First-principles data

compound & functional & remark & result \\
\hline
Mo (110) deposited on MgO (001) (rock salt type) & r2SCAN+rVV10 with HSE06 band edges & - & electron barrier 2.90 eV \\
tetragonal HgCdTe$_2$ (100) [zincblende (110)] covered by hexagonal Ta$_2$GaC (0001) & r2SCAN+rVV10 & this method failed a lab check: work of separation & work of separation 2.36 J/m² \\
rhombohedral Ga$_2$O$_3$ (0001) covered by trigonal Ni$_2$In$_3$ (0001) & r2SCAN+rVV10 & - & shortest distance across 2.23 Å; interface dipole -0.23 eV \\
Fe(110) on TaN(001) (rock salt structure) & r2SCAN+rVV10 & - & contact angle 77 degrees; spacing 2.11 Å \\
SnSe$_2$ monolayer on a ZrC (100) electrode & r2SCAN+rVV10 with HSE06 band edges & this method failed a lab check: a barrier's change between two contacts, against spectra & electron barrier 0.009 eV; hole barrier 1.426 eV \\
Re (0001) deposited on SrHfO$_3$ (001) (orthorhombic perovskite type) & r2SCAN+rVV10 with HSE06 band edges & - & electron barrier 1.85 eV \\
tetragonal W$_5$Si$_3$ (110) on top of tetragonal AlInAs$_2$ (100) [zincblende (110)] & r2SCAN+rVV10 with HSE06 band edges & this method failed a lab check: a barrier's change between two metals on one substrate & electron barrier 0.39 eV; hole barrier 1.01 eV \\
hexagonal RhTe (10$\bar{1}$0) on top of orthorhombic Pb$_3$O$_4$ (100) & r2SCAN+rVV10 with HSE06 band edges & this method failed a lab check: a barrier's change between two metals on one substrate & electron barrier 0.16 eV; hole barrier 1.58 eV \\
TiSb contact on SiGe (110) & r2SCAN with HSE06 band edges & this method failed its lab check & electron barrier 0.50 eV; hole barrier 0.53 eV \\
hexagonal YSi$_2$ (10$\bar{1}$0) on top of cubic NdN (100) & r2SCAN+rVV10 with HSE06 band edges & this method failed a lab check: a barrier's change between two metals on one substrate; 4f levels left out & electron barrier -0.26 eV; hole barrier 0.76 eV \\
MoSi2N4 on WTeSe & HSE06 with r2SCAN's spin-orbit shift & - & calculated lower sheet's gap 1.493 eV; calculated upper sheet's gap 2.396 eV \\
junction between GaPSb (Sb content 75%) and CdSSe (Se content 12.5%), pseudomorphic on ZnS$_{0.375}$Te$_{0.625}$(110) & HSE06 + spin-orbit coupling & this method failed a lab check: barrier for electrons & electron barrier from the first layer into the second -0.718 eV \\